Simulation summary

When an O vacancy with added S near the interface of nitrided SiO2 on the polar faces of 4H-SiC (0.9 Å into the amorphous SiO2 from interface 1, the Si face, (0001), of 4H-SiC against nitrided SiO2) is calculated with DFT-r2SCAN (remark: one site in one model; not checked against measurements), the passivation reaction energy (negative if exothermic) exchanging atoms with orthorhombic S8 (Fermi level at mid-gap of 4H-SiC) is -2.00 eV and the passivation reaction energy (negative if exothermic) from H2S, releasing H2 (Fermi level at mid-gap of 4H-SiC) is -1.72 eV.
We ran DFT-r2SCAN on a Si dangling bond (backed by three Si, a centre of the Pb family) with added S near the interface of SiO<sub>2</sub> on (001) silicon (model 3) (distance from interface 1 into the Si: 0.9 Å) (remark: one site in one model; the site was built around H, so may be tight; a lower structure may be missing; the passivant also bonds to other atoms; its rebonding leaves an atom further out short of a bond; not checked against measurements) and found that its passivation reaction energy (negative if exothermic) exchanging atoms with orthorhombic S8 (Fermi level at mid-gap of Si) is -1.30 eV and its passivation reaction energy (negative if exothermic) from H<sub>2</sub>S, releasing H<sub>2</sub>, Fermi level at mid-gap of Si is -1.02 eV.